DFT results

Crystal, Space group, System, Theory, Remark, Result
As8Fe3Pd, P2/m, (110) surface, "PET-MAD, on structures that it relaxed and DFT didn't", "on (110), O next to Fe, H to As", "barrier to splitting gaseous H2O by a learned potential, which relaxed the structures 0.77 eV; barrier to splitting adsorbed H2O by a learned potential, which relaxed the structures 1.23 eV; transition-state energy for splitting H2O by a learned potential, which relaxed the structures 0.772 eV; energy of H2O's fragments side by side by a learned potential, which relaxed the structures 0.36 eV"
TmRuSi, Pnma, (101) surface, "PET-MAD, on structures that it relaxed and DFT didn't", "on (101), with the saddle 0.94 eV below the gas", "barrier to splitting gaseous H2O by a learned potential, which relaxed the structures 0.00 eV"